First-principles data

BaO6SrTiZr (No. 25) by AM05 (remark: doubtful: it includes the strain energy of another functional's geometry) -> formation energy referenced to the P4mm phases of Ba2ZrTiO6 and Sr2ZrTiO6 2.995 meV per atom